| compound | space group | case | functional | remark | surface energy γ [J m-2] |
|---|---|---|---|---|---|
| (110)-oriented monoclinic WAlO4 surface | C2/m, No. 12 | film 4.8 angstroms in thickness | GGA-PBEsol | - | 1.4 |
| (11-20)-oriented rhombohedral V2O3 surface | R-3, No. 148 | film 7.2 angstroms in thickness | GGA-PBEsol | - | 1.2 |
| (111)-oriented cubic La6CSb2 surface | Fm-3m, No. 225 | film 17.3 angstroms in thickness | r²SCAN | - | 0.7 |
| (110)-oriented cubic TiTaWAl surface | F-43m, No. 216 | film 6.7 angstroms in thickness | r2SCAN+SOC | - | 2.4 |
| (110)-oriented tetragonal MgY2S3 surface | I4/mmm, No. 139 | film 10.7 angstroms in thickness | r2SCAN+SOC | doubtful: it includes the strain energy of another functional's geometry | 0.7 |
| (100)-oriented monoclinic Pt2NiCu3 surface | C2/m, No. 12 | film 7.8 angstroms in thickness | GGA-PBEsol | - | 2.3 |
| U2Ni2In | P4/mbm | (100) surface, 7.4 Å film | BEEF-vdW | doubtful: it includes the strain energy of another functional's geometry | 1.6 |
| (100)-oriented tetragonal RbSrCl2Br surface | P4/mbm, No. 127 | film 3.8 angstroms in thickness | WC | doubtful: it includes the strain energy of another functional's geometry | 0.3 |